According to DFT (r2SCAN), Cs2RbZn3H9 (R-3m) (remark: without LO-TO splitting) has a highest-frequency Γ mode without LO–TO splitting of 1300 cm-1.